- monoclinic FeAsSb (P2/m, No. 10): MS0 volume 17 Å^3/atom
- monoclinic Fe3Pt6Mn2Ni (C2/m, No. 12): MACE-MPA-0 (machine-learned potential) (remark: not the ground state) Hill shear modulus 75.88 GPa, Hill Young's modulus E_H 200.9 GPa, maximum phonon frequency at Γ (simulation cell) 238.6 cm⁻¹, ΔE_mix vs. P4/mmm FePt2Ni and P4/mmm FePt2Mn 12.67 meV per atom, Poisson's ratio (Hill) 0.324, longitudinal sound velocity v_l (polycrystalline) 4.455 km/s
- (0 1 0) monoclinic TiAg2Cu3Al4 surface (Cm, No. 8), 6.2 Å thick film: PBEsol workfunction 4.3 eV
- orthorhombic LaInO3 (Pnma, No. 62), Ge substituting for In (Ge_In), 1 out of 8: HSE06 calculated largest spacing between adjacent energy levels near the Fermi level 3.919 eV, calculated energy gap between occupied and unoccupied states 0.000 eV
- trigonal Mg3RhAl3Si2 (P31m, No. 157): LDA electronic DOS in a window of about ±0.4 eV centered on the Fermi energy 0.330 states/eV per atom
- monoclinic Y2NiF8 (C2/m, No. 12): r2SCAN+rVV10 formation energy per atom -3.9 eV atom⁻¹
- (10-11) rhombohedral In6Sn7 surface (R-3m, No. 166), 10.9 Å thick film: WC (remark: doubtful: it includes the strain energy of another functional's geometry) surface formation energy 0.4 J/m²
- triclinic Nb2MoSe6 (P-1, No. 2), neutral Nb interstitial (Nb_i), relative to the pure elements, supercell of 36 atoms: HSE06+D3(BJ) (remark: doubtful: it includes the strain energy of another functional's geometry) E_form -0.5 eV
- cubic Ti6Ir7Al16 (Fm-3m, No. 225): HSE06 (remark: doubtful) electronic DOS in a window of about ±0.4 eV centered on the Fermi energy 0.389 states/eV per atom
- orthorhombic Pt2GeSn (Pmmn, No. 59): rVV10 electronic DOS in a window of about ±0.2 eV centered on the Fermi energy 0.383 states/eV per atom
- TiV2MoO10 (P4), neutral V vacancy, 28-atom cell: LDA (remark: doubtful) calculated largest spacing between adjacent energy levels near the Fermi level 0.979 eV
- tetragonal CaRhCoP2 (I-4m2, No. 119), neutral P-on-Rh antisite (P_Rh), relative to the pure elements, supercell of 25 atoms: r²SCAN E_form 3.4 eV
- Ta4Nb3C7 (R-3m): PBEsol electronic DOS in a window of about ±0.4 eV centered on the Fermi energy 0.335 states/eV per atom
- hexagonal Sc2InN (P63/mmc, No. 194): r²SCAN lattice constant a 3.267 Å, c 14.84 Å, crystal density 5.296 g cm⁻³, average nearest-neighbour interatomic distance 2.461 Å, minimum atomic pair distance r_min 2.235 Å
- monoclinic Fr2Zn2Te3 (C2/m, No. 12): HSE12s calculated E_g 1.4 eV
- rhombohedral MnNiF6 (R-3, No. 148), Mg substituting for Mn (Mg_Mn), 1 out of 4: r²SCAN calculated largest spacing between adjacent energy levels near the Fermi level 1.412 eV, calculated energy gap between occupied and unoccupied states 0.016 eV
- La2ScZn3Ga4 (C222), Sn substituting for Zn (4-fold site), 1 in 9: HISS electronic DOS in a window of about ±0.4 eV centered on the Fermi energy 0.283 states/eV per atom
- Sr4CaCdPNBi2 (P4mm): r²SCAN (remark: doubtful: the cell and its end members may not have kept one structure) ΔE_mix vs. P4/mmm Sr4CaCdN2Bi2 and P4/mmm Sr4CaCdP2Bi2 19.82 meV per atom
- cubic Mn2FeAs (F-43m, No. 216): r2SCAN-L (remark: doubtful) electronic DOS in a window of about ±0.4 eV centered on the Fermi energy 0.638 states/eV per atom, spin polarisation of the electronic states near the Fermi level 84.79 %, highest spin magnetic moment among all atomic sites 2.721 μB
- B1 MgTe: MS-B86bl (remark: doubtful) orientationally averaged effective hole mass (harmonic average) 0.450 m_e
- hexagonal VMo2TaS8 (P-6m2, No. 187), neutral Ta-on-Mo antisite (Ta_Mo), relative to the pure elements, supercell of 36 atoms: r2SCAN+D3(BJ) (remark: doubtful: it includes the strain energy of another functional's geometry) E_form -0.7 eV
- cubic Cs2GeBr6 (Fm-3m, No. 225), neutral Ge vacancy (V_Ge), supercell of 36 atoms: r²SCAN mean radial displacement of the defect's first coordination shell (positive outward) -0.019 Å, max. displacement of host atoms 2.642 Å
- (10-11) rhombohedral Au6CuSn12 surface (R-3, No. 148), 7.7 Å thick film: HSE06 workfunction 4.2 eV
- tetragonal SrCr2P2 (I4/mmm, No. 139), Zr substituting for Sr (Zr_Sr), 1 out of 5: r²SCAN electronic DOS in a window of about ±0.4 eV centered on the Fermi energy 0.586 states/eV per atom, net spin magnetization integrated over the cell 0.000 μB, highest spin magnetic moment among all atomic sites 2.956 μB